Simulation summary

At the PBEsol ΔSCF on r2SCAN+rVV10 geometries level, a Sb atom (in ClHOSb; bonded to O and Cl, and to O of the surface) of the adsorbed product of the step O-SbCl2* + H2O → O-SbCl(OH)* + HCl (earlier: SbCl3 binds at O-H and loses Cl as HCl) on OH-terminated α-cristobalite SiO2(101) bearing 4.9 single Si–OH groups per square nanometer (at a coverage of 0.61/nm²) (remark: its lab check passed, but had no case like this; its calibration, in a metal, may not carry over; the product may have lower forms; less sure, as electrons probably drifted into a level that the hole pulls down) shows a core-level Sb 3d5/2 binding energy (from the vacuum level of the adsorbate-free surface, calibrated to one measured line) of 536.68 eV.